DFT results

At the HSE06+D3 level, NiO2 in P63mc, hexagonal ((0001) biaxial strain, ε = -1.5%) shows a softest optical mode frequency at q = 0 (negative if unstable) of 19.38 cm-1.
At the rMS-RPBEl level, Al6As5N in P31m, trigonal shows a hole effective mass m_h* harmonically averaged over directions of 0.339 m0.